{"compound": "amorphous SiO2 with a methylated surface, used as a model of SiOCH, having 2.8 Si-CH3 and 1.4 OH per square nanometer", "system": "reaction O-H* + Ru(C6H6)(chd) → O-Ru(C6H6)(chd·H)* (Ru(C6H6)(chd) = (benzene)(1,3-cyclohexadiene)ruthenium) at a full inhibitor layer of acetic acid (bound by AcOH + OH* → C2H3O2* + H2O; 0.7 per nm²), surface cell area 1.45 nm², p = 10 Pa", "method": "transition-state theory on optB88-vdW//r²SCAN+rVV10", "remark": "not checked against measurements; a spectator ligand has slipped on or left its metal; from a constrained structure, not a true saddle; one patch of a glass that a learned potential made; the slab may have a lower form; with estimated vibrations", "Arrhenius activation energy of the reaction from the adsorbed state (250 °C) [eV]": 1.91, "log10 of the rate constant of the reaction from the adsorbed state in s⁻¹ (250 °C)": -6.9, "log10 of the reverse rate constant in s⁻¹ (250 °C)": 6.1, "log10 of the forward rate per site in s⁻¹, ignoring the reverse reaction (250 °C)": -14.1}
{"compound": "bare TiN(100)", "system": "reaction RuO4 → RuO3* + O* at a full inhibitor layer of HCOOH (bound by HCOOH → CHO2* + ½ H2; 5.6 per nm²), less one molecule per cell,, 1.78 nm² cell, gas at 10 Pa", "method": "transition-state theory on optB88-vdW//r²SCAN+rVV10", "remark": "not checked against measurements; with estimated vibrations", "Arrhenius activation energy of the reaction from the adsorbed state (250 °C) [eV]": 0.54, "log10 of the rate constant of the reaction from the adsorbed state in s⁻¹ (250 °C)": 8.0, "log10 of the reverse rate constant in s⁻¹ (250 °C)": 11.5, "log10 of the forward rate per site in s⁻¹, ignoring the reverse reaction (250 °C)": 4.3}
{"compound": "amorphous Si3N4 with 4.3 NH2 and 4.3 NH per nm²", "system": "reaction [C5H7O2]* + HfI4 → I* + [C5H7O2]HfI3 at a full inhibitor layer of acetylacetone (enol) (bound by Hacac + NH2* → C5H7O2* + NH3; 3.4 per nm²), less one molecule per cell,, 1.16 nm² cell, gas at 10 Pa", "method": "transition-state theory on ωB97M-V//r²SCAN+rVV10", "remark": "not checked against measurements; its edge-sharing tetrahedra may be unusually reactive; one patch of a glass that a learned potential made; the slab has a lower form; with estimated vibrations", "Arrhenius activation energy of the reaction from the adsorbed state (250 °C) [eV]": 1.97, "log10 of the rate constant of the reaction from the adsorbed state in s⁻¹ (250 °C)": -5.9, "log10 of the reverse rate constant in s⁻¹ (250 °C)": -3.0, "Arrhenius activation energy of desorption of the gaseous product (250 °C) [eV]": 0.96, "log10 of the rate constant of desorption of the gaseous product in s⁻¹ (250 °C)": 10.3, "log10 of the reaction probability per collision (250 °C)": -7.8}
{"compound": "amorphous Al2O3 surface bearing 7.2 OH groups per nm²", "system": "reaction [C5H7O2]* + Ru(EtCp)2 → EtCp* + [C5H7O2]Ru(EtCp)* (Ru(EtCp)2 = bis(ethylcyclopentadienyl)ruthenium) at a full inhibitor layer of acetylacetone (enol) (bound by Hacac + OH* → C5H7O2* + H2O; 3.6 per nm²), surface cell area 1.11 nm², p = 10 Pa", "method": "transition-state theory on optB88-vdW//r²SCAN+rVV10", "remark": "not checked against measurements; a surface atom is drawn up, over an unknown barrier; crowded by its periodic images; from a constrained structure, not a true saddle; one patch of a glass that a learned potential made; the slab has a lower form; with estimated vibrations", "Arrhenius activation energy of the reaction from the adsorbed state (250 °C) [eV]": 3.99, "log10 of the rate constant of the reaction from the adsorbed state in s⁻¹ (250 °C)": -26.6}
{"compound": "clean Ru(0001)", "system": "reaction HfCp2Cl2 → Hf(C5H5)2Cl* + Cl* (HfCp2Cl2 = dichlorobis(cyclopentadienyl)hafnium) at a full inhibitor layer of bis(dimethylamino)dimethylsilane (bound by SiMe2(NMe2)2 → SiC6H17N2* + ½ H2; 1.9 per nm²), less one molecule per cell,, surface cell area 1.57 nm², p = 10 Pa", "method": "transition-state theory on optB88-vdW//r²SCAN+rVV10", "remark": "not checked against measurements; from a constrained structure, not a true saddle; with estimated vibrations", "Arrhenius activation energy of the reaction from the adsorbed state (250 °C) [eV]": 1.06, "log10 of the rate constant of the reaction from the adsorbed state in s⁻¹ (250 °C)": 2.9, "log10 of the reverse rate constant in s⁻¹ (250 °C)": 9.3, "log10 of the forward rate per site in s⁻¹, ignoring the reverse reaction (250 °C)": 1.0}
{"compound": "(0001) face of 4H-SiC with a single OH on every outermost silicon", "system": "reaction O-H* + RuO4 → O-RuO3(OH)*, surface cell area 0.98 nm², p = 10 Pa", "method": "transition-state theory on HSE06-D3(BJ)//r²SCAN+rVV10", "remark": "r2SCAN+rVV10 missed its lab check on sticking probabilities; a higher saddle may lie on the way; an electron probably moves on adsorption; on the hexagonally stacked one of this polytype's two terraces; the path was followed in a higher electronic state", "Arrhenius activation energy of the reaction from the adsorbed state (250 °C) [eV]": 1.53, "log10 of the rate constant of the reaction from the adsorbed state in s⁻¹ (250 °C)": -3.1, "log10 of the forward rate per site in s⁻¹, ignoring the reverse reaction (250 °C)": -11.2}
{"compound": "clean Cu(111)", "system": "reaction [C4H9S]* + TaCl5 → Cl* + [C4H9S]TaCl4 at a full inhibitor layer of butanethiol (bound by BuSH → C4H9S* + ½ H2; 6.1 per nm²), surface cell area 1.48 nm², p = 10 Pa", "method": "transition-state theory on rev-vdW-DF2//r²SCAN+rVV10", "remark": "not checked against measurements; from a constrained structure, not a true saddle; the top may be a constrained point on the way into the layer; with estimated vibrations", "Arrhenius activation energy of the reaction from the adsorbed state (400 °C) [eV]": 4.71, "log10 of the rate constant of the reaction from the adsorbed state in s⁻¹ (400 °C)": -22.5, "log10 of the reaction probability per collision (400 °C)": -36.7}
{"compound": "clean Mo(110)", "system": "reaction Ru(tmm)(CO)3 → Ru(tmm)(CO)2* + CO* (Ru(tmm)(CO)3 = tricarbonyl(trimethylenemethane)ruthenium) at a full inhibitor layer of butanethiol (bound by BuSH → C4H9S* + ½ H2; 5.9 per nm²), surface cell area 1.54 nm², p = 10 Pa", "method": "transition-state theory on r²SCAN+rVV10", "remark": "not checked against measurements; from a constrained structure, not a true saddle; the inhibitors move aside, over an unknown barrier; with estimated vibrations", "Arrhenius activation energy of the reaction from the adsorbed state (250 °C) [eV]": 3.03, "log10 of the prefactor of the reaction from the adsorbed state in s⁻¹ (250 °C)": 10.8, "log10 of the rate constant of the reaction from the adsorbed state in s⁻¹ (250 °C)": -18.4, "log10 of the reaction probability per collision (250 °C)": -33.3}
{"compound": "amorphous HfO2 surface bearing 6.7 OH groups per nm²", "system": "reaction [C5H7O2]* + Ru(tmm)(CO)3 → [C5H7O2]Ru(tmm)(CO)2* + CO (Ru(tmm)(CO)3 = tricarbonyl(trimethylenemethane)ruthenium) at a full inhibitor layer of acetylacetone (enol) (bound by Hacac + OH* → C5H7O2* + H2O; 3.3 per nm²), less one molecule per cell,, surface cell area 1.19 nm², p = 10 Pa", "method": "transition-state theory on optB88-vdW//r²SCAN+rVV10", "remark": "not checked against measurements; an unconfirmed saddle; one patch of a glass that a learned potential made; with estimated vibrations", "Arrhenius activation energy of the reaction from the adsorbed state (250 °C) [eV]": 2.05, "log10 of the rate constant of the reaction from the adsorbed state in s⁻¹ (250 °C)": -6.6, "log10 of the reverse rate constant in s⁻¹ (250 °C)": 5.1, "log10 of the reaction probability per collision (250 °C)": -18.8}
{"compound": "clean (001) surface of C54-TiSi2", "system": "reaction RuCp2 → C10H9Ru* + H* (by C-H scission, with further changes of bonds; RuCp2 = bis(cyclopentadienyl)ruthenium), surface cell area 1.57 nm², p = 10 Pa", "method": "transition-state theory on optB88-vdW//r²SCAN+rVV10", "remark": "r2SCAN+rVV10 missed its lab check on sticking probabilities; a higher saddle may lie on the way; includes a rearrangement of the surface; other bonds change too; the adsorbed molecule has a nearly broken bond; the slab has a lower form", "Arrhenius activation energy of the reaction from the adsorbed state (250 °C) [eV]": 0.24, "log10 of the rate constant of the reaction from the adsorbed state in s⁻¹ (250 °C)": 10.8}
{"compound": "clean W(110)", "system": "reaction [C6H5N]H* + Mo(NtBu)2(NMe2)2 → [C6H5N]Mo(NtBu)2(NMe2)* + HNMe2 (Mo(NtBu)2(NMe2)2 = bis(tert-butylimido)bis(dimethylamido)molybdenum) at a full inhibitor layer of aniline (bound by aniline → C6H6N* + ½ H2; 2.0 per nm²), surface cell area 1.48 nm², p = 10 Pa", "method": "transition-state theory on rev-vdW-DF2//r²SCAN+rVV10", "remark": "not checked against measurements; from a constrained structure, not a true saddle; with estimated vibrations", "Arrhenius activation energy of the reaction from the adsorbed state (250 °C) [eV]": 0.21, "log10 of the rate constant of the reaction from the adsorbed state in s⁻¹ (250 °C)": 7.2, "log10 of the reverse rate constant in s⁻¹ (250 °C)": 9.6, "log10 of the reaction probability per collision (250 °C)": -4.4}
{"compound": "Cu2O(100) with 5.6 bridging OH/nm² (model of native copper oxide)", "system": "reaction C2H3O2* + H2 → AcOH + H* at a full inhibitor layer of acetic acid (bound by AcOH + OH* → C2H3O2* + H2O; 5.6 per nm²), surface cell area 1.43 nm², p = 10 Pa", "method": "transition-state theory on optB88-vdW//r²SCAN+rVV10", "remark": "r2SCAN+rVV10 missed its lab check on layers' densities and losses; a lower path may exist; the reference surface relaxed to a lower form", "Arrhenius activation energy of the reaction from the adsorbed state (250 °C) [eV]": 0.89, "log10 of the rate constant of the reaction from the adsorbed state in s⁻¹ (250 °C)": 1.7, "log10 of the reverse rate constant in s⁻¹ (250 °C)": 12.5, "log10 of the reaction probability per collision (250 °C)": -11.5}